{"compound": "LaNiF6", "space_group": "P-1", "method": "r²SCAN+U", "total magnetic moment per atom [μB/atom]": 0.00}
{"compound": "triclinic Ag2CuPO4", "space_group": "No. 1", "method": "DFT (r2SCAN)", "total magnetic moment per atom [μB/atom]": 0.00}
{"compound": "NaLaBiScO6", "space_group": "Pc", "method": "DFT (r2SCAN)", "total magnetic moment per atom [μB/atom]": 0.00}
{"compound": "orthorhombic Ti2TaNbRe2Au2", "space_group": "No. 51", "method": "DFT (r2SCAN)", "total magnetic moment per atom [μB/atom]": 0.00}
{"compound": "cubic La3Pd3Bi4", "space_group": "No. 220", "method": "r²SCAN+rVV10", "total magnetic moment per atom [μB/atom]": 0.00}
{"compound": "triclinic Cu4HfW3O16", "space_group": "No. 1", "method": "DFT (r2SCAN)", "remark": "the magnetic order is undecided", "total magnetic moment per atom [μB/atom]": 0.00}
{"compound": "orthorhombic GaTe (gallium monotelluride)", "space_group": "No. 36", "method": "r²SCAN+D4", "total magnetic moment per atom [μB/atom]": 0.00}
{"compound": "rhombohedral YAg6F12", "space_group": "No. 148", "method": "DFT (r2SCAN)", "total magnetic moment per atom [μB/atom]": 0.16}